crystal; symmetry; system; theory; remark; result
hafnium dioxide; Pca21; nearest-neighbor Ti_Hf–C_O pair, charge -1, spin 1/2, on the O site with 3 Hf at a mean 2.10 Å, about C1 symmetry, nucleus: O with 3 Hf at 2.04 to 2.14 Å, 2.73 Å from the atom with the most spin; PBEsol on HSE06 geometries; "this charge is never the stable one; the electron may be partly the host's own"; "isotropic part of the ¹⁷O hyperfine tensor -14.1 MHz; axial component of the ¹⁷O hyperfine tensor, (A∥ − A_iso)/2 -6.74 MHz; nuclear quadrupole coupling constant of ¹⁷O 1.50 MHz; Voronoi spin population of the atom 0.046 electrons"
antipolar orthorhombic (Pbca) Hf0.5Zr0.5O2 co-doped with 6.25 cat.% La and 6.25 cat.% Ta; -; clamped to the polar phase's (001) plane at 0% biaxial strain, in its own lowest orientation, one quasi-random Hf14Zr14La2Ta2O64 cell; HSE06 on r²SCAN+rVV10 geometries; not checked against measurements; calculated Eg (counting any defect levels) 5.19 eV
non-crystalline In-Ga oxide of metal composition In:Ga = 1:5; -; O atom (neighbours Ga at 1.80 Å (which has 4 O), Ga at 1.91 Å (6 O), Ga at 1.94 Å (6 O)), defect-free, quenched sample 2, 1 eV broadening, energy scale calibrated to ZnO's measured peak; r²SCAN with a full core hole; "not checked against measurements; a learned potential made the glass"; "O K-edge XANES peak height (absolute cross section, peak 1 of 2) 1.05 Mb; peak absorption cross section at the oxygen K edge (2nd peak out of 2) 1.15 Mb"
OH-terminated anatase TiO2(001) (4.7 terminal OH nm⁻²); -; reacted HBr (split into Br (with no bond to the surface) and H (on O)), coverage 0.78 per nm²; r²SCAN on r²SCAN+rVV10 geometries; "the real surface's full reconstruction is left out; other products may be lower"; vacuum level with the adsorbate relative to that of the adsorbate-free surface 1.01 eV
unmodified platinum (111); -; ordered monolayer of the phosphonic acid C8H19O3P (R-PO(OH)2 → RPO3H* + ½ H2, R = octyl), 3.75 molecules per nm², 1 per cell; optB88-vdW on rev-vdW-DF2 geometries; "this kind of calculation missed its lab check; such changes were mostly too negative; noisy by about 0.05 eV"; ΔWF upon coating -1.76 eV
α-quartz SiO2(0001) with 9.7 geminal silanols per nm²; -; "Cl atom (in Cl5Si2; bonded to Si; one of 5 alike) of the adsorbed product of the step O-H* + Si2Cl6 → O-Si(SiCl3)Cl2* + HCl (SiCl3 = trichlorosilyl), coverage 0.70 per nm²"; PBEsol ΔSCF on r²SCAN+rVV10 geometries; "its lab check passed, but had no case like this; the product may have lower forms"; BE(Cl 2p3/2) relative to E_vac of the surface prior to adsorption (single-line experimental calibration) 205.89 eV
β-Si3N4(0001) covered with NH2 (6.0 nm⁻²) and NH (6.0 nm⁻²); -; "band of the antisymmetric N-C stretch of CH3 bonded to N (mixed with the rock of CH3 bonded to N; 2 modes per cell) at the reacting site after the step N-H* + HfCp(NMe2)3 → N-Hf(C5H5)(NMe2)2* + HNMe2, 1.5 nm² cell"; r²SCAN+rVV10; "such values missed their lab check in r2SCAN+rVV10; the product may have lower forms"; intensity-weighted centroid of the harmonic frequencies 1157 cm-1
bare tetragonal SrTiO3(001), SrO-ended; -; ordered monolayer of the phosphonic acid C4H11O3P (R-PO(OH)2 → RPO3H* + H*, R = butyl, H* on a surface anion); optB88-vdW on rev-vdW-DF2 geometries; "this kind of calculation missed its lab check; at one density or more, protons moved, so the layer isn't quite the equation's product; at one density or more, includes a rearrangement of the surface"; most stable coverage by energy per molecule (among 2.2, 3.3 and 4.95) 2.20 molecules/nm²
HfO2:Mg (Pca2₁, 6.25% cation-site substitution, 3.12% of O sites vacant for charge balance); -; (111) film at 0% biaxial strain, one quasi-random Hf30Mg2O62 cell, lowest unconstrained path found for polarization reversal in 32 formula units; r²SCAN+rVV10; not checked against measurements; barrier height for polarization switching 38.7 meV per formula unit
non-crystalline In-Zn oxide of metal composition In:Zn = 5:1; -; O atom (bonded to 3 In at 2.09 to 2.19 Å) (the higher in coupling of 2 such), defect-free, quenched sample 7; r²SCAN with semicore states; "such values missed their lab check; a learned potential made the glass"; C_Q(¹⁷O) 3.70 MHz
Si(100)-2×1 slab with one OH on every dimer atom on one side of the row and one H on every dimer atom on the other; -; "reaction O-H* + O-Sn(NMe2)3* → (O)2Sn(NMe2)2* + HNMe2 (later ligand exchange; following O-H* + Sn(NMe2)4 → O-Sn(NMe2)3* + HNMe2; the grafted Sn is bonded to one O of the surface), 1.18 nm² cell"; HSE06-D3(BJ)//r²SCAN+rVV10 with a ωB97M-V cluster correction; "not checked against measurements; may be largely strain"; "reaction energy to the separated products 0.27 eV; ΔE_rxn to the adsorbed products, prior to product desorption -0.29 eV; desorption energy of the gas-phase product 0.56 eV"
gas-phase dissociative electron attachment e⁻ + MnCp(CO)2(CNMe) → Mn(CO)2(CNMe) + Cp⁻; -; CNMe: methyl isocyanide; ωB97M-V//ωB97X-D3(BJ); "not checked against measurements; the double hybrid and the other functionals disagree"; thermochemical onset at 0 K 2.60 eV
metathesis reaction WHF5 + AlH3 → WH2F4 + AlH2F in the gas phase; -; -; transition-state theory with Eckart tunneling on ωB97M-V//ωB97X-D3(BJ); "not checked against measurements; in ωB97M-V at 300 °C it's limited by collisions, so only an upper bound; one step's saddle wasn't found in DFT; overstated, as the saddle lies below the reactants; the pair may be trapped as a complex"; "log10 of the reaction efficiency k/k_coll at 100 °C in the high-pressure limit 0.0; log10 of the reaction efficiency k/k_coll at 200 °C in the high-pressure limit 0.0; log10 of the reaction efficiency k/k_coll at 300 °C in the high-pressure limit 0.0; log10 of the reaction efficiency k/k_coll at 400 °C in the high-pressure limit 0.0"
amorphous InGaZnO4 with one added Mn atom; -; charge +3, mean over cells; r2SCAN; a learned potential made the glass; "Bader charge of Mn at the highest-energy point of the migration path 1.73 e; transition-state total magnetic moment for migration 4 μB; distance from Mn to its nearest atom at the transition state of migration 1.78 Å; E_strain(TS) of the amorphous host, migration 6.69 eV"
wet chemical oxidation of the Si-Ge bond in SiGe (cluster model SiF3-Ge(GeH3)3) by HO2⁻ in water; -; 3 further explicit waters, etchant at 1 mol/L, multistep oxidation; ωB97M-V/SMD//B3LYP-D4; this method missed its lab check; "Gibbs free energy of association of the separated reactants into the reactant complex at 25 °C 19.0 kJ mol⁻¹; relative Gibbs energy of the intermediate adduct (25 °C, separated reactants taken as zero) -53.4 kJ mol⁻¹; ΔG‡ of TS2 measured from the separated reactants at 25 °C (Ge–O formation with Si–Ge and O–O scission and H transfer) -16.8 kJ mol⁻¹; product-complex free energy at 25 °C, referenced to the free reactants -509.9 kJ mol⁻¹"
the aqueous cleavage of the Hf-O bond of Hf(OH)3-OHf(OH)3 (a cluster model of HfO2) by HF; -; no further explicit waters, etchant at 1 mol/L, a path on which the metal first binds the new group; r²SCAN-D4/SMD//B3LYP-D4; "this method missed its lab check; the change with temperature is unreliable; the metal has fewer neighbors than in many solids, so may react far more easily than its film; the metal may hold too few waters; ωB97M-V's barriers on metals are below measured ones; forms with a further bridge, which can be much lower, were left out"; log10(k_Eyring/s⁻¹) per bond at 80 °C with 1 mol/L etchant 3.8
As vacancy near the HfO2/Ga-terminated GaAs(001) interface; -; 4.7 Å into the GaAs from interface 1, the upper cation-terminated (001) face of GaAs against HfO2, at a site bonded to 4 Ga; r2SCAN; "one site in one model; one charge is only metastable; the defect moves or rebonds away from this site; not converged with the cell's size; the same calculation in HSE06 missed its lab check"; -1/-2 CTL relative to the GaAs VBM 0.89 eV
low-density amorphous structure of InGaZnO4 at 4.75 grams per cubic centimetre; -; "O atom (neighbours Zn at 1.89 Å (which has 4 O), Zn at 1.99 Å (4 O), Zn at 2.01 Å (4 O), In at 2.21 Å (5 O); 3.47 Å from the defect) at an O vacancy holding one H (charge 0; as H on metal; the missing O was bonded to 3 In; nearest metals In at 1.8 Å, In at 2.0 Å, In at 2.2 Å, Zn at 3.1 Å and Zn at 3.3 Å)"; r2SCAN; "not checked against measurements; a learned potential made the glass; it may ionize in a larger cell; this form is never the stable one in HSE06"; "¹⁷O a_iso -37.0 MHz; principal value of A(¹⁷O) with the smallest magnitude -30.5 MHz; ¹⁷O hyperfine coupling Ayy (intermediate-magnitude principal value) -30.6 MHz; ¹⁷O hyperfine principal value (largest in magnitude) -50.0 MHz"
alpha-gallium(III) nitride; -; nearest-neighbor Sn_Ga–Fe_Ga pair, charge +1, spin 5/2, about Cs symmetry, nucleus: Ga with 4 N at 1.94 to 1.95 Å, 3.17 Å from the atom with the most spin, mean of 2 alike; r²SCAN on HSE06 geometries; -; "CQ(⁶⁹Ga) 3.56 MHz; Voronoi spin population of the atom 0.011 electrons"
non-crystalline Ga-Zn oxide of metal composition Ga:Zn = 5:1; -; Zn atom (bonded to 6 O at 1.93 to 2.41 Å), defect-free, quenched sample 3; LAK on r²SCAN geometries; "such values missed their lab check; a learned potential made the glass"; ⁶⁷Zn quadrupole coupling C_Q (eQV_zz/h) -22.7 MHz
α-quartz GeO2; P3121; Hf on Ge's site next to Si on Ge's site, charge 0, C1 symmetry, local vibrational mode: the 3rd highest of 9, mainly a stretch of O-Si; HSE06 at r²SCAN's lattice; "its lab check passed, but had no case like this; may lie within the host's longitudinal optical band"; harm. freq. 1034 cm-1
reaction Nb(Cp)* → Nb(cyclo[CCHCHCHCH])* + H* on Si-terminated NbSi2(10-12) precovered with 15.6 Si per nm²; -; 1.53 nm² cell; harmonic transition-state theory on RPBE//rev-vdW-DF2; "the surface itself rearranges; the layer rearranges into a lower form than its reference; an adsorbed state may be short-lived; the layer has a lower arrangement that the search missed; the saddle has no imaginary mode on a rigid slab; counts from the reactant's rearranged layer; the layer is metastable; the barrier may be too low, as DFT didn't follow the whole path; the saddle is mainly another motion than the bond's breaking; may be too fast, as any rise to the separated fragments isn't counted"; "decadic logarithm of the forward rate coefficient in s⁻¹ at 200 °C -4.2; decadic logarithm of the forward rate coefficient in s⁻¹ at 300 °C -1.4; decadic logarithm of the forward rate coefficient in s⁻¹ at 400 °C 0.7"
RuTi; Pm-3m; La migration by the vacancy mechanism, starting from La on Ru's site and a vacancy of Ru, whose lowest pair has La moved to Ti's site; r2SCAN; a structure wasn't relaxed in its final electronic state; "Bader atomic charge of lanthanum in the transition-state configuration 0.74 e; transition-state lanthanum magnetic moment 0.07 μB; relaxation volume ΔV_rel at the transition state 17.8 Å3; shortest La-Ru interatomic distance at the saddle point 2.53 Å; shortest La-Ti interatomic distance at the saddle point 2.58 Å"
Si3N4/Al0.25Ga0.75N (polar faces); -; "N vacancy (charge -1; 3.3 Å into the Al0.25Ga0.75N from the interface at the N face (000-1) of Al0.25Ga0.75N; nearest its centre are Ga at 1.8 Å, Ga at 1.9 Å and Ga at 1.9 Å) in a stack"; PBEsol on HSE06 geometries; "atoms' shifts narrowly missed their lab check; one small model of the interface"; "defect-induced N 1s XPS binding energy shift in the initial-state approximation for the one atom of the lower-valued of 2 types located 3.1 Å from the center of the defect -0.35 eV; defect-induced initial-state N 1s binding-energy shift averaged over 2 atoms 3.1 Å from the defect center (higher-valued of 2 site types at that distance) -0.16 eV; defect-induced N 1s XPS binding energy shift in the initial-state approximation for an atom located 3.2 Å from the center of the defect, ranked 3rd of the 3 types there in descending order of value -0.43 eV; ground-state (initial-state) N 1s binding-energy shift due to the defect, averaged over 2 atoms 3.2 Å from the defect's centre, 2nd highest in value of the 3 sorts at that distance -0.29 eV; initial-state N 1s BE shift due to the defect for the atom with the highest of 3 distinct values 3.2 Å from its center -0.15 eV; change in N 1s binding energy on introducing the defect (initial-state model, 2-atom average for the lower-valued of 2 kinds of site 3.3 Å from the defect centre) -0.77 eV"